Simulation summary

Formula  Symmetry  Case  Functional  Remark  Result  expt.
cubic diamond (carbon)  -  -  GFN1-xTB (tight binding)  -  shear modulus (Hill average) 508.3 GPa; Young's modulus (Hill average) 1156 GPa; elastic constant C11 1068 GPa; elastic constant C12 261.2 GPa; elastic constant C44 593.3 GPa  shear modulus = 536 GPa (diamond, isotropic-solid value), Young's modulus = 1000 GPa (diamond), C11 = 1076 GPa (diamond, single crystal, 293 K, ultrasonic), C12 = 125.2 GPa (cubic, 298 K), C44 = 574 GPa (diamond, single crystal, 300 K, inelastic X-ray scattering)
PtCrO₂  C2/m, monoclinic  -  SevenNet-l3i5 (machine-learned potential)  doubtful  shear modulus (Hill average) 49.24 GPa; Young's modulus (Hill average) 133.8 GPa; highest zone-centre vibration of the computed cell 689.4 cm⁻¹; Poisson's ratio (Hill average) 0.358; longitudinal speed of sound in a polycrystal 4.755 km/s; transverse speed of sound in a polycrystal 2.233 km/s  -
YBiAl₂O₆  P3̄m1, trigonal  -  MACE-MPA-0 (machine-learned potential)  -  shear modulus (Hill average) 65.56 GPa; Young's modulus (Hill average) 173.8 GPa; elastic constant C11 207.8 GPa; elastic constant C12 130.8 GPa; elastic constant C13 139.0 GPa; elastic constant C33 275.1 GPa  -
B1 magnesium selenide  -  -  PBE  -  shear modulus (Hill average) 41.73 GPa; Young's modulus (Hill average) 102.0 GPa; elastic constant C11 115.2 GPa; elastic constant C12 34.17 GPa; elastic constant C44 42.54 GPa  -
gallium monophosphide  -  at a pressure of 4 GPa  PBE  -  shear modulus (Hill average) 53.16 GPa; Young's modulus (Hill average) 134.2 GPa; elastic constant C11 142.8 GPa; elastic constant C12 69.70 GPa; elastic constant C44 68.35 GPa  GaP (F-43m) at ambient pressure: shear modulus = 56.5 GPa, Young's modulus = 140 GPa, C11 = 140.5 GPa (298 K), C44 = 71.43 GPa; GaP (cubic, F-43m) at ambient pressure: C12 = 62.5 GPa (single crystal)
rock-salt SnSe  Fm-3m  -  LDA  -  shear modulus (Hill average) 36.22 GPa; Young's modulus (Hill average) 90.33 GPa; elastic constant C11 156.1 GPa; elastic constant C12 11.16 GPa; elastic constant C44 21.87 GPa; Poisson's ratio (Hill average) 0.247  SnSe (Pnma): Young's modulus = 26.4 GPa (ultrasonic pulse echo); SnSe (α, Pnma): shear modulus = 16 GPa, Poisson's ratio = 0.22
WZ aluminium arsenide  -  -  LDA  -  shear modulus (Hill average) 38.99 GPa; Young's modulus (Hill average) 99.77 GPa; energy relative to the P63/mmc structure -177.6 meV/atom  AlAs (F-43m): shear modulus = 42.4 GPa, Young's modulus = 116 GPa
Cd2Hg2S3Se  R3m  -  Stillinger-Weber (force field)  -  shear modulus (Hill average) 29.93 GPa; Young's modulus (Hill average) 77.34 GPa; elastic constant C11 105.6 GPa; elastic constant C12 42.29 GPa; elastic constant C13 38.44 GPa; elastic constant C33 107.9 GPa  -
WTiC  R3m, rhombohedral  -  PET-MAD-S 1.6 (machine-learned potential)  -  shear modulus (Hill average) 71.86 GPa; Young's modulus (Hill average) 195.3 GPa; elastic constant C11 404.3 GPa; elastic constant C12 120.6 GPa; elastic constant C13 153.3 GPa; elastic constant C33 411.3 GPa  -
Nb₂SiN  P4/mmm, tetragonal  -  PET-OMAD-S (machine-learned potential)  -  shear modulus (Hill average) 82.41 GPa; Young's modulus (Hill average) 217.2 GPa; elastic constant C11 309.4 GPa; elastic constant C12 206.9 GPa; elastic constant C13 90.60 GPa; elastic constant C33 394.0 GPa  -
Mn₂InB₂  Cmmm, orthorhombic  -  SevenNet-l3i5 (machine-learned potential)  -  shear modulus (Hill average) 59.99 GPa; Young's modulus (Hill average) 159.9 GPa; Poisson's ratio (Hill average) 0.333; longitudinal speed of sound in a polycrystal 5.608 km/s; transverse speed of sound in a polycrystal 2.805 km/s; elastic Debye temperature 424.7 K  -
PtPdSi₂  Pm, monoclinic  -  PET-OMat-S (machine-learned potential)  -  shear modulus (Hill average) 63.55 GPa; Young's modulus (Hill average) 168.2 GPa; Poisson's ratio (Hill average) 0.323; longitudinal speed of sound in a polycrystal 4.994 km/s; transverse speed of sound in a polycrystal 2.552 km/s; elastic Debye temperature 343.5 K  -
PtAgCuIn  Pmmm  -  PET-OMat-S (machine-learned potential)  -  shear modulus (Hill average) 34.55 GPa; Young's modulus (Hill average) 94.85 GPa; Poisson's ratio (Hill average) 0.372; longitudinal speed of sound in a polycrystal 3.750 km/s; transverse speed of sound in a polycrystal 1.691 km/s; elastic Debye temperature 222.8 K  -
Ru4HfTiSi4  P4/mmm  -  PET-OMat-S (machine-learned potential)  -  shear modulus (Hill average) 58.81 GPa; Young's modulus (Hill average) 159.7 GPa; elastic constant C11 271.0 GPa; elastic constant C12 140.1 GPa; elastic constant C13 144.9 GPa; elastic constant C33 287.8 GPa  -
ordered Si₀.₅Ge₀.₅  Cm, monoclinic  -  GFN1-xTB (tight binding)  -  shear modulus (Hill average) 40.19 GPa; Young's modulus (Hill average) 102.8 GPa  -
Sn2GeSiO8  Cmm2  -  SevenNet-0 (machine-learned potential)  -  shear modulus (Hill average) 105.2 GPa; Young's modulus (Hill average) 267.1 GPa  -
wurtzite indium monophosphide  P6₃mc, hexagonal  -  PET-OMAD-S+D3(BJ) (machine-learned potential)  -  shear modulus (Hill average) 30.22 GPa; Young's modulus (Hill average) 79.22 GPa; elastic constant C11 111.0 GPa; elastic constant C12 52.69 GPa; elastic constant C13 42.49 GPa; elastic constant C33 130.2 GPa  InP (F-43m): Young's modulus = 89 GPa; InP (zincblende, F-43m): shear modulus = 36.5 GPa (isotropic polycrystal average)
platinum monobismuthide  Pm3̄m, cubic  -  PET-OMat-S (machine-learned potential)  -  shear modulus (Hill average) 13.79 GPa; Young's modulus (Hill average) 39.68 GPa; energy relative to the P63/mmc structure 228.9 meV/atom; Poisson's ratio (Hill average) 0.439; longitudinal speed of sound in a polycrystal 2.866 km/s; transverse speed of sound in a polycrystal 0.947 km/s  -
Ge2SnTiO6  P4/mmm  -  SevenNet-l3i5 (machine-learned potential)  -  shear modulus (Hill average) 69.89 GPa; Young's modulus (Hill average) 186.3 GPa; elastic constant C11 285.4 GPa; elastic constant C12 165.3 GPa; elastic constant C13 117.9 GPa; elastic constant C33 298.9 GPa  -
Fe₄CoPdNi₂  P4/mmm, tetragonal  -  EAM (force field)  doubtful: it relaxed to a cell whose proportions differ from the given one's by over 8%  shear modulus (Hill average) 54.21 GPa; Young's modulus (Hill average) 146.0 GPa; elastic constant C11 269.5 GPa; elastic constant C12 58.14 GPa; elastic constant C13 147.4 GPa; elastic constant C33 185.2 GPa  -
Mn3Co2Ni7  P2/m  -  MACE-MPA-0 (machine-learned potential)  -  shear modulus (Hill average) 99.61 GPa; Young's modulus (Hill average) 253.6 GPa; Poisson's ratio (Hill average) 0.273; longitudinal speed of sound in a polycrystal 6.163 km/s; transverse speed of sound in a polycrystal 3.445 km/s; elastic Debye temperature 506.8 K  -
AgCuSn2  P-3m1  -  PET-OMat-S (machine-learned potential)  -  shear modulus (Hill average) 17.37 GPa; Young's modulus (Hill average) 47.46 GPa; elastic constant C11 79.56 GPa; elastic constant C12 54.79 GPa; elastic constant C13 43.70 GPa; elastic constant C33 87.66 GPa  -
Zn2NBr  Pnma  -  MACE-MPA-0+D3(BJ) (machine-learned potential)  -  shear modulus (Hill average) 20.47 GPa; Young's modulus (Hill average) 54.70 GPa; Poisson's ratio (Hill average) 0.336; longitudinal speed of sound in a polycrystal 4.006 km/s; transverse speed of sound in a polycrystal 1.991 km/s; elastic Debye temperature 253.6 K  -
Ti2ZrVSi4  Pmmm  -  PET-OMAD-S (machine-learned potential)  -  shear modulus (Hill average) 50.90 GPa; Young's modulus (Hill average) 135.7 GPa; Poisson's ratio (Hill average) 0.333; longitudinal speed of sound in a polycrystal 6.387 km/s; transverse speed of sound in a polycrystal 3.196 km/s; elastic Debye temperature 436.8 K  -
CdHgZnSe₃  P3m1, trigonal  -  Stillinger-Weber (force field)  -  shear modulus (Hill average) 25.53 GPa; Young's modulus (Hill average) 66.69 GPa; elastic constant C11 100.7 GPa; elastic constant C12 42.28 GPa; elastic constant C13 35.83 GPa; elastic constant C33 89.10 GPa  -
Pb₃S₂Se  P3̄m1, trigonal  -  PBE  -  shear modulus (Hill average) 30.31 GPa; Young's modulus (Hill average) 75.91 GPa; elastic constant C11 89.20 GPa; elastic constant C12 26.57 GPa; elastic constant C13 37.51 GPa; elastic constant C33 77.66 GPa  -
InGaAl₂O₆  P3̄m1, trigonal  -  MACE-MPA-0 (machine-learned potential)  -  shear modulus (Hill average) 89.24 GPa; Young's modulus (Hill average) 231.1 GPa; elastic constant C11 288.9 GPa; elastic constant C12 158.5 GPa; elastic constant C13 119.0 GPa; elastic constant C33 318.4 GPa  -
cinnabar CdTe  P3221  on the lattice of HgTe  PBEsol  -  shear modulus (Hill average) 17.34 GPa; Young's modulus (Hill average) 44.45 GPa; elastic constant C11 50.67 GPa; elastic constant C12 16.14 GPa; elastic constant C13 28.86 GPa; elastic constant C33 66.30 GPa  unstrained CdTe (F-43m): shear modulus = 14.2 GPa, Young's modulus = 38 GPa (polycrystal, 298 K)
ErCoAuB₂  I4̄m2, tetragonal  -  MACE-MPA-0 (machine-learned potential)  -  shear modulus (Hill average) 77.31 GPa; Young's modulus (Hill average) 200.4 GPa; elastic constant C11 239.2 GPa; elastic constant C12 134.5 GPa; elastic constant C13 111.8 GPa; elastic constant C33 281.6 GPa  -
LaAgPbSb  P4/nmm, tetragonal  -  PET-OMAD-S (machine-learned potential)  -  shear modulus (Hill average) 17.69 GPa; Young's modulus (Hill average) 48.18 GPa; elastic constant C11 89.68 GPa; elastic constant C12 54.16 GPa; elastic constant C13 43.59 GPa; elastic constant C33 69.37 GPa  -
Ta₃Fe₃S₈  R3̄m, rhombohedral  -  MACE-MPA-0 (machine-learned potential)  -  shear modulus (Hill average) 16.09 GPa; Young's modulus (Hill average) 44.79 GPa; elastic constant C11 108.1 GPa; elastic constant C12 54.99 GPa; elastic constant C13 46.21 GPa; elastic constant C33 110.2 GPa  -
KScHf2O6  Amm2  -  MACE-MPA-0 (machine-learned potential)  -  shear modulus (Hill average) 64.10 GPa; Young's modulus (Hill average) 165.7 GPa; Poisson's ratio (Hill average) 0.293; longitudinal speed of sound in a polycrystal 5.873 km/s; transverse speed of sound in a polycrystal 3.180 km/s; elastic Debye temperature 437.6 K  -